| compound | symmetry | case | theory | remark | result |
|---|---|---|---|---|---|
| Si<sub>2</sub>N<sub>2</sub>O | Cmc2<sub>1</sub>, no. 36 | C dopant on a N site next to a C dopant on a N site, charge +2, atom: Si with 1 O at 1.58 Å, 1 N at 1.65 Å and 2 C at 1.75 to 1.94 Å, 1.8 Å from the defect | PBEsol ΔSCF on r2SCAN geometries | such values missed their lab check; the frozen core may make Si's shifts 10 to 20% too large | Si 2p BE shift vs. pristine crystal 1.02 eV |
| SiO<sub>2</sub>-capped Si<sub>0.75</sub>Ge<sub>0.25</sub>(001) pseudomorphically strained to silicon | - | Si atom (bonded to 1 H at 1.70 Å, 3 Si at 2.32 to 2.33 Å and 1 Ge at 2.56 Å; bonded to the added H; 7.7 Å into the Si0.75Ge0.25 from the interface) at interstitial H (charge -1; 8.7 Å into the Si0.75Ge0.25 from the interface) in a stack | HSE06 ΔSCF | atoms' shifts narrowly missed their lab check; one small model of the interface; the alloy is an ordered stand-in; the frozen core made Si's shifts 12% too large in test molecules | Si 2p core-level shift relative to the same atom in the defect-free structure -0.49 eV |
| Si<sub>4</sub>O<sub>5</sub>N<sub>2</sub>/Si(001) | - | Si atom (bonded to 4 Si at 2.33 to 2.47 Å; 4.1 Å from the defect's centre; 5.2 Å into the Si from the interface) at interstitial H (charge -1; 7.4 Å into the Si from the interface) in a stack | HSE06 ΔSCF | atoms' shifts narrowly missed their lab check; one small model of the interface; the frozen core made Si's shifts 12% too large in test molecules | Si 2p BE shift (zero at the mean line inside defect-free Si) -0.87 eV |
| HfO2/SiO2 on Si0.75Ge0.25(001) strained to Si | - | Si atom (bonded to 1 H at 1.47 Å, 2 Si at 2.34 to 2.35 Å and 1 Ge at 2.39 Å; bonded to the added H; 4.6 Å into the Si0.75Ge0.25 from the Si0.75Ge0.25/SiO2 interface at the channel's upper face) at a Si vacancy with added 3 H (charge -1; 3.2 Å into the Si0.75Ge0.25 from the Si0.75Ge0.25/SiO2 interface at the channel's upper face) in a stack | r2SCAN ΔSCF on HSE06 geometries | atoms' shifts narrowly missed their lab check; one small model of the interface; the alloy is an ordered stand-in; the frozen core made Si's shifts 12% too large in test molecules | Si 2p binding energy minus its average over interior sites of the Si<sub>0.75</sub>Ge<sub>0.25</sub> without the defect -0.31 eV |
| orthorhombic Hf0.5Zr0.5O2(100) on amorphous SiO2 | - | Si atom (bonded to 4 O at 1.58 to 1.69 Å; 3.2 Å from the defect's centre; 1.0 Å into the amorphous SiO2 from the interface) at an O vacancy with added Cl (charge +3; 0.5 Å into the amorphous SiO2 from the interface) in a stack | HSE06 ΔSCF | atoms' shifts narrowly missed their lab check; one small model of the interface; the alloy is an ordered stand-in; the frozen core made Si's shifts 12% too large in test molecules | Si 2p core-level shift relative to the same atom in the defect-free structure 1.20 eV |
| amorphous HfO2 and amorphous SiO2 between TiN(001) electrodes with 1.7 more O per nm² | - | Si atom (bonded to 3 O at 1.61 to 1.67 Å and 1 Si at 2.41 Å; 1.5 Å from the defect's centre; 4.2 Å into the amorphous SiO2 from the electrode's outer plane) at an O vacancy (4.1 Å into the amorphous SiO2 from the electrode's outer plane) in a stack | LAK ΔSCF on r2SCAN geometries | atoms' shifts narrowly missed their lab check; one small model of the interface; the stack has a lower, rebuilt form; the shift's zero is unsure by a few tenths of an eV; the frozen core made Si's shifts 12% too large in test molecules | Si 2p BE shift (reference: mean peak position in defect-free amorphous SiO<sub>2</sub>, 3–5.5 Å from the metal) -0.20 eV |
| monoclinic HfO<sub>2</sub> | - | Si dopant on a Hf site next to a Ti dopant on a Hf site, charge 0, atom: Si with 4 O at 1.65 to 1.72 Å, part of the defect | PBEsol ΔSCF on r2SCAN geometries | such values missed their lab check; the frozen core may make Si's shifts 10 to 20% too large | ΔE<sub>B</sub>(Si 2p) relative to Si_Hf (q = 0) -0.09 eV |
| TiN(001)/a-SiO<sub>2</sub>/TiN(001) MIM structure with 1.7 added oxygen atoms per nm² | - | Si atom (bonded to 1 H at 1.50 Å and 3 O at 1.60 to 1.71 Å; bonded to the added H; 2.6 Å into the amorphous SiO2 from the electrode's outer plane) at H on O's site (2.0 Å into the amorphous SiO2 from the electrode's outer plane) in a stack | PBEsol ΔSCF on r2SCAN geometries | atoms' shifts narrowly missed their lab check; one small model of the interface; the shift's zero is unsure by a few tenths of an eV; the frozen core made Si's shifts 12% too large in test molecules | Si 2p BE shift (reference: mean peak position in defect-free amorphous SiO<sub>2</sub>, 3–5.5 Å from the metal) -0.77 eV; initial-state contribution to the Si 2p core-level shift relative to the average line 3 to 5.5 Å from the metal in defect-free amorphous SiO<sub>2</sub> -0.15 eV; screening part of the Si 2p XPS chemical shift, measured from the mean line position 3–5.5 Å away from the metal in amorphous SiO<sub>2</sub> with the defect absent -0.62 eV |
| h-BN | P63/mmc | Mg on B's site next to Si on B's site, at the measured lattice, charge 0, atom: Si with 4 N at 1.61 to 2.00 Å, part of the defect | r2SCAN ΔSCF | such values missed their lab check; the frozen core may make Si's shifts 10 to 20% too large | ΔE<sub>B</sub>(Si 2p) relative to Si_B (q = +1) -1.49 eV; Si 2p BE shift due to initial-state effects, relative to the Si-on-B defect at q = +1 -1.46 eV; Si 2p XPS shift due to final-state effects (referenced to silicon substituting for boron in the +1 charge state) -0.03 eV |
| 4H-SiC | - | antisite C on the Si sublattice next to a F dopant on a C site, 4H polytype, charge -1, on the C site with 4 Si at 1.88 to 1.90 Å and the Si site with 4 C at 1.89 to 1.90 Å, atom: Si with 1 F at 1.62 Å and 3 C at 1.83 to 1.86 Å, 1.6 Å from the defect | r2SCAN ΔSCF | such values missed their lab check; the frozen core may make Si's shifts 10 to 20% too large | Si 2p XPS chemical shift vs. the equivalent site in the defect-free crystal 0.40 eV; Si 2p BE shift referenced to the mean over Si sites in the pristine host 0.38 eV; initial-state component of the silicon 2p XPS chemical shift, referenced to the same crystallographic site in the defect-free host 0.22 eV; final-state term of the Si 2p CLS (referenced to the equivalent site in the defect-free bulk) 0.18 eV |
| ZrSiO4 | I41/amd | F on O's site next to N on O's site, charge 0, atom: Si with 2 O at 1.61 Å, 1 N at 1.62 Å and 1 F at 1.71 Å, 1.6 Å from the defect | HSE06 ΔSCF on r2SCAN geometries | such values missed their lab check; the frozen core may make Si's shifts 10 to 20% too large | Si 2p BE shift vs. pristine crystal -0.04 eV |
| nitrided SiO<sub>2</sub>/Si(001) | - | Si atom (bonded to 1 O at 1.67 Å, 1 N at 1.71 Å and 2 Si at 2.34 Å; bonded to the added N; 1.2 Å into the Si from the interface) at a regular Si-Si bond with added NH (charge 0; 0.8 Å into the Si from the interface) in a stack | PBEsol ΔSCF on HSE06 geometries | atoms' shifts narrowly missed their lab check; one small model of the interface; the frozen core made Si's shifts 12% too large in test molecules | Si 2p BE shift (zero at the mean line inside defect-free Si) 1.25 eV; ΔE<sub>init</sub>(Si 2p) relative to the mean binding energy inside the defect-free Si 0.68 eV; screening contribution to the Si 2p binding-energy shift with respect to the average inside the silicon without the defect 0.57 eV |